## Ga4CuPdSc2 in No. 38
r²SCAN results
superconducting Tc for a Coulomb pseudopotential of 0.10: 0.00 K
superconducting Tc for a Coulomb pseudopotential of 0.16: 0.00 K

## InRh4MgSc2 in No. 123
r²SCAN results
superconducting Tc for a Coulomb pseudopotential of 0.10: 0.00 K
superconducting Tc for a Coulomb pseudopotential of 0.16: 0.00 K

## Sn3PdRh2Y3 in No. 189
PBEsol + spin-orbit coupling results
superconducting Tc for a Coulomb pseudopotential of 0.10: 0.00 K
superconducting Tc for a Coulomb pseudopotential of 0.16: 0.00 K

## 1T-NiTe2 in No. 164
r²SCAN results
superconducting Tc for a Coulomb pseudopotential of 0.10: 0.95 K
superconducting Tc for a Coulomb pseudopotential of 0.16: 0.23 K

## orthorhombic W2C
r²SCAN results
superconducting Tc for a Coulomb pseudopotential of 0.10: 8.6 K
superconducting Tc for a Coulomb pseudopotential of 0.16: 5.1 K

## Ni2LuB2C in No. 139
r²SCAN results
superconducting Tc for a Coulomb pseudopotential of 0.10: 23 K
superconducting Tc for a Coulomb pseudopotential of 0.16: 16 K

## HfCo2Si2 in I4/mmm
r²SCAN results
superconducting Tc for a Coulomb pseudopotential of 0.10: 0.00 K
superconducting Tc for a Coulomb pseudopotential of 0.16: 0.00 K

## CuNiHfSi2 in No. 119
PBEsol + spin-orbit coupling results
superconducting Tc for a Coulomb pseudopotential of 0.10: 0.00 K
superconducting Tc for a Coulomb pseudopotential of 0.16: 0.00 K